DFT results

[DFT-HSE06] BaZnCl4 in Pbcn: formation energy = -2.1 eV atom⁻¹
[PET-OMAD-S+D3(BJ) (machine-learned potential)] CaYCuTe3 in P21/m: arithmetic mean of the Voigt and Reuss shear moduli = 20.16 GPa, Young's modulus (Voigt–Reuss–Hill average) = 52.74 GPa, VRH Poisson's ratio = 0.308, polycrystalline P-wave velocity = 3.479 km s⁻¹, transverse sound velocity v_t of the polycrystalline aggregate = 1.833 km s⁻¹, Debye temperature derived from elastic moduli = 204.6 K